r2SCAN+rVV10//rev-vdW-DF2 run on surface reaction N2O_ads → N2_ads + O_ads on Rh(111) with 3.0 × 10¹⁴ cm⁻² of preadsorbed PF3, 1.01 nm² cell (remark: not checked against measurements; the slab's lower magnetic state isn't used) finished: reaction energy (each species adsorbed separately) = -2.82 eV